Computed values

W72B18N10 as a non-crystalline solid, melt-and-quench method
functional: PBEsol
remark: a learned potential made the glass
characteristic distance from N to its nearest N neighbour: 3.06 Å
N-to-closest-B separation (typ.): 2.96 Å
N-to-closest-W separation (typ.): 2.03 Å
characteristic distance from B to its nearest B neighbour: 2.19 Å
B-to-closest-W separation (typ.): 2.23 Å
characteristic distance from W to its nearest W neighbour: 2.64 Å